Relaxed structures from a DFT study of the ligand transfer F* + BI3 → I* + BFI2, which hands I to a top Al atom (originally bonded to 3 O and 3 F) on fluorinated α-Al2O3(0001), with 15.3 F per nm²

They can include metastable forms and reference structures, such as a clean host or a free molecule. Learned potentials proposed many of the starting structures, and made any amorphous part.

A slab (Al42BF42I3O42), relaxed in r2SCAN+rVV10 with the first 28 atoms held:
130
Lattice="12.5758 0 0 -6.2879 10.891 0 0 0 22.5" pbc="T T F"
F 10.91 0.639 6
F 1.387 1.123 6
F 3.873 1.349 6
F 6.419 2.195 6
F 9.472 2.679 6
F -0.618 2.905 6
F 1.928 3.751 6
F 4.981 4.235 6
F 7.466 4.461 6
F -2.563 5.307 6
F 0.489 5.791 6
F 2.975 6.017 6
F 5.521 6.863 6
F -4.002 7.347 6
F -1.516 7.573 6
F 1.03 8.419 6
F 4.082 8.903 6
F 6.568 9.129 6
F -3.462 9.975 6
F -0.409 10.459 6
F 2.077 10.684 6
Al 5.391 1.038 6.824
Al 0.899 2.593 6.824
Al 8.984 4.149 6.824
Al 4.492 5.705 6.824
Al 0.001 7.261 6.824
Al -4.491 8.817 6.824
Al 3.594 10.373 6.824
Al 2.696 0.519 7.153
Al 10.78 2.074 7.152
Al 6.289 3.631 7.153
Al 1.798 5.186 7.152
Al -2.694 6.742 7.153
Al 5.39 8.298 7.153
Al 0.899 9.854 7.153
O 4.28 0.076 8.066
O 6.778 0.556 8.066
O 9.604 0.924 8.066
O -0.211 1.632 8.065
O 2.287 2.112 8.066
O 5.113 2.48 8.066
O 7.873 3.188 8.066
O 10.371 3.668 8.065
O 0.622 4.036 8.065
O 3.382 4.744 8.066
O 5.88 5.224 8.066
O 8.706 5.592 8.066
O -1.11 6.3 8.065
O 1.388 6.779 8.065
O 4.215 7.147 8.066
O 6.975 7.855 8.066
O -3.103 8.335 8.066
O -0.276 8.703 8.066
O 2.483 9.411 8.066
O 4.982 9.891 8.065
O -4.768 10.259 8.066
Al 0.001 0 8.881
Al 8.085 1.556 8.882
Al 3.594 3.112 8.882
Al -0.897 4.667 8.88
Al 7.187 6.224 8.881
Al 2.695 7.779 8.88
Al -1.796 9.335 8.881
Al 5.391 1.038 9.426
Al 0.9 2.593 9.425
Al 8.983 4.15 9.425
Al 4.493 5.705 9.426
Al 0.001 7.261 9.425
Al -4.491 8.817 9.426
Al 3.594 10.372 9.425
O 8.361 0.112 10.241
O 11.189 0.482 10.239
O 1.113 0.962 10.241
O 3.871 1.669 10.242
O 6.697 2.038 10.243
O 9.196 2.517 10.24
O -0.62 3.226 10.238
O 2.206 3.594 10.242
O 4.706 4.073 10.243
O 7.463 4.781 10.242
O -2.285 5.151 10.24
O 0.215 5.629 10.242
O 2.972 6.335 10.242
O 5.799 6.706 10.243
O 8.299 7.185 10.243
O -1.52 7.891 10.242
O 1.308 8.261 10.24
O 3.808 8.74 10.242
O 6.565 9.448 10.242
O -3.183 9.818 10.241
O -0.684 10.296 10.242
Al 2.697 0.519 11.162
Al 10.78 2.075 11.155
Al 6.289 3.63 11.164
Al 1.797 5.185 11.164
Al -2.694 6.742 11.163
Al 5.391 8.299 11.164
Al 0.898 9.854 11.161
Al 0.002 0.001 11.476
Al 8.086 1.555 11.479
Al 3.594 3.111 11.477
Al -0.897 4.668 11.475
Al 7.187 6.224 11.477
Al 2.696 7.778 11.474
Al -1.796 9.335 11.476
F 7.058 0.399 12.312
F 9.604 1.238 12.306
F -0.486 1.475 12.303
F 2.566 1.956 12.312
F 5.109 2.798 12.312
F 7.601 3.025 12.312
F -1.932 3.514 12.3
F 0.616 4.353 12.311
F 3.108 4.579 12.312
F 6.159 5.068 12.312
F 8.701 5.909 12.312
F -1.384 6.135 12.312
F 1.668 6.625 12.312
F 4.209 7.468 12.312
F 6.701 7.693 12.311
F -2.825 8.18 12.311
F -0.281 9.02 12.31
F 2.208 9.246 12.307
F 5.26 9.739 12.31
F -4.769 10.575 12.306
F -2.281 10.803 12.311
I 3.42 10.025 15.537
B 10.873 0.899 15.634
I 0.413 0.772 15.672
I 9.919 2.791 15.692

A slab (Al42F41IO42), relaxed in r2SCAN+rVV10 with the first 28 atoms held:
126
Lattice="12.5758 0 0 -6.2879 10.891 0 0 0 22.5" pbc="T T F"
F 10.91 0.639 6
F 1.387 1.123 6
F 3.873 1.349 6
F 6.419 2.195 6
F 9.472 2.679 6
F -0.618 2.905 6
F 1.928 3.751 6
F 4.981 4.235 6
F 7.466 4.461 6
F -2.563 5.307 6
F 0.489 5.791 6
F 2.975 6.017 6
F 5.521 6.863 6
F -4.002 7.347 6
F -1.516 7.573 6
F 1.03 8.419 6
F 4.082 8.903 6
F 6.568 9.129 6
F -3.462 9.975 6
F -0.409 10.459 6
F 2.077 10.684 6
Al 5.391 1.038 6.824
Al 0.899 2.593 6.824
Al 8.984 4.149 6.824
Al 4.492 5.705 6.824
Al 0.001 7.261 6.824
Al -4.491 8.817 6.824
Al 3.594 10.373 6.824
Al 6.292 3.628 7.148
Al 1.795 5.19 7.146
Al -2.694 6.738 7.145
Al 0.902 9.859 7.148
Al 2.67 0.511 7.161
Al 10.796 2.059 7.166
Al 5.395 8.324 7.16
O 9.577 0.933 8.041
O 2.309 2.138 8.039
O 6.98 7.821 8.043
O 4.272 0.081 8.083
O 6.767 0.559 8.07
O -0.2 1.643 8.087
O 5.111 2.478 8.077
O 7.867 3.191 8.07
O 10.372 3.666 8.073
O 0.63 4.053 8.07
O 3.38 4.755 8.073
O 5.876 5.21 8.065
O 8.714 5.581 8.064
O -1.103 6.3 8.07
O 1.395 6.782 8.075
O 4.217 7.146 8.071
O -3.095 8.317 8.055
O -0.273 8.703 8.068
O 2.469 9.415 8.06
O 4.977 9.902 8.081
O -4.768 10.248 8.089
Al 8.082 1.559 8.878
Al 3.59 3.12 8.856
Al -0.897 4.666 8.877
Al 7.195 6.2 8.864
Al 2.701 7.8 8.869
Al -1.799 9.32 8.862
Al -0.008 0.012 9.133
Al 5.388 1.042 9.429
Al 0.902 2.6 9.399
Al 8.992 4.139 9.429
Al 4.487 5.698 9.407
Al 0.012 7.264 9.429
Al -4.522 8.789 9.386
Al 3.606 10.412 9.404
O 8.347 0.12 10.235
O 11.127 0.506 10.218
O 1.182 1.037 10.198
O 9.195 2.518 10.249
O 4.709 4.07 10.241
O -2.28 5.152 10.243
O 5.803 6.673 10.222
O 8.305 7.165 10.232
O 3.815 8.766 10.219
O 6.582 9.391 10.207
O -3.185 9.754 10.212
O -0.696 10.303 10.25
O 3.842 1.67 10.288
O 6.685 2.043 10.254
O -0.602 3.233 10.254
O 2.211 3.617 10.259
O 7.47 4.774 10.251
O 0.227 5.643 10.266
O 3.006 6.358 10.276
O -1.505 7.89 10.252
O 1.316 8.271 10.255
Al 2.631 0.416 10.953
Al 5.451 8.297 10.971
Al 10.83 2.003 11.123
Al 6.298 3.63 11.166
Al 1.805 5.222 11.17
Al -2.691 6.744 11.156
Al 0.898 9.875 11.157
Al 3.597 3.144 11.442
Al 8.115 1.564 11.475
Al -0.906 4.658 11.471
Al 7.192 6.239 11.472
Al 2.733 7.831 11.473
Al -1.792 9.343 11.47
F -2.364 10.844 12.241
F 7.068 0.422 12.316
F 9.635 1.237 12.319
F 5.069 2.808 12.328
F 7.59 3.02 12.326
F -1.922 3.49 12.296
F 0.621 4.368 12.338
F 3.113 4.584 12.328
F 6.157 5.084 12.312
F 8.694 5.937 12.328
F -1.391 6.125 12.32
F 1.741 6.656 12.343
F 4.299 7.751 12.319
F 6.685 7.754 12.257
F -2.819 8.195 12.314
F -0.291 9.062 12.331
F 2.208 9.283 12.313
F -4.752 10.707 12.438
F -0.401 1.612 12.452
F 2.413 2.093 12.478
Al 1.042 1.243 13.251
I 1.038 1.4 15.666

A molecule (BFI2), relaxed in r2SCAN+rVV10:
4
BFI2
F 0.521 0.514 -1.299
B 0.065 0.064 -0.161
I -1.691 0.943 0.657
I 1.105 -1.521 0.803
